When an O atom (bonded to 1 In, 1 Ga and 2 Zn; 2.70 Å from the defect) at interstitial H (charge -1; as H on metal; nearest metals Zn at 1.6 Å, In at 2.1 Å, Zn at 2.1 Å, Ga at 3.0 Å and In at 3.2 Å) in a-InGaZnO4 (low density, 4.75 g/cc) is calculated with HSE06 on r2SCAN geometries (remark: such values missed their lab check; a learned potential made the glass; usually not the lowest form at this charge), the quadrupole coupling C_Q of ¹⁷O is 3.07 MHz.